First-principles data

DFT (PBEsol) gives the (11-20) surface of NiAl (R-3m) (6.8 Å film) a calculated E$_{gap}$ of 0.00 eV. In experiments on bulk NiAl (CsCl structure, Pm-3m), the band gap is 0 eV (metallic, no gap).
Stillinger-Weber (force field) gives ordered ZnTe$_{0.75}$Se$_{0.25}$ (No. 215) a Hill-averaged shear modulus G$_H$ of 25.77 GPa, a Young's modulus (Voigt–Reuss–Hill average) of 68.21 GPa, a highest Gamma-point phonon wavenumber of the calculated cell of 301.7 cm^-1 and an energy relative to the composition-weighted average of ZnTe and ZnSe in their F$\bar{4}$3m forms of 10.24 meV atom⁻¹.
PBE+D3(BJ) predicts that a substitutional Pb impurity at the Sb site ($\mathrm{Pb_{Sb}}$) in antimony(III) telluride (No. 166) (under -1% of biaxial strain in the (0001) plane, 1 in 14) has a lattice constant a of 4.229 Å, a c-axis lattice parameter of 30.52 Å, a ⟨d⟩ from the doped site to its 6 NNs of 3.179 Å and a relative change in volume per atom of -0.103 %.
MACE-MPA-0 (machine-learned potential) gives ordered In$_{0.5}$Ga$_{0.5}$N (No. 156) a V/N of 13.8 Å³ per atom.
DFT (PBE) predicts that the (100) surface of FeB-type TiSi (Pnma) (9.7 Å film) has a work function of 2.96 eV.
DFT (PBEsol) gives a neutral Si-on-Ge antisite (site 2 of 4) in SiGe7 (Cmm2) (under -1% of biaxial strain in the (110) plane, 32-atom cell, Si-rich) an E$_f$ of 0.05 eV.
DFT (PBEsol) predicts that the (11$\bar{2}$0) facet of ZrMoP$_2$ (No. 187) (8.2 Å film) has a work function of 3.94 eV.
PET-OMat-S+D3(BJ) (machine-learned potential) gives Mo$_3$S$_5$Se (No. 8) a V/N of 17.8 Å³ per atom.
DFT (PBE) gives the (100) facet of YIrCoSi$_2$ (No. 119) (9.9 Å film) a DOS near E$_F$ (about ±0.2 eV) of 0.671 states/eV per atom.
DFT (PBEsol) predicts that NaLi$_5$Cl$_4$Br$_2$ (No. 12) has a B$_0$ of 30 GPa.
rev-vdW-DF2 predicts that a sheet of brucite MgH2O2 (P-3m1) (1 layer) has a direction-averaged hole mass m$_h$ (harmonic mean) of 1.110 m_0.
r2SCAN meta-GGA predicts that a neutral vacancy on the Ba sublattice ($\mathrm{V_{Ba}}$) in cubic BaMoO$_3$ (35-atom cell, from the pure elements) has an E$_f$ of 3.89 eV.
DFT (PBE) predicts that the (010) facet of BaSnS$_2$ (No. 14) (18.7 Å film) has an E$_{vac}$ − E$_{VBM}$ of 3.92 eV.
DFT (PBEsol) predicts that rock-salt calcium selenide has a speed of sound (longitudinal, polycrystalline) of 5.044 km/s, a speed of sound (shear waves, polycrystal) of 2.990 km/s and a Debye temperature from elastic constants of 336.3 K.
DFT (PBE) predicts that a neutral vacancy on the O sublattice ($\mathrm{V_{O}}$) (site 16 of 16) in Ba$_3$SrMo$_4$O$_{16}$ (No. 1) (24-atom cell, from the pure elements) (remark: doubtful: it includes the strain energy of another functional's geometry) has an E$_f$ of 5.14 eV.
optB88-vdW predicts that RbAu$_3$O$_2$ (No. 164) has a calculated maximum bandgap in the neighbourhood of the Fermi energy of 1.714 eV and a calculated E$_{gap}$ (HOMO-LUMO) of 1.714 eV.